DFT results

InGaAlAs$_3$(11-20) slab in P3m1, 6.3 Å thick film
functional: HSE06
electron affinity: 4.51 eV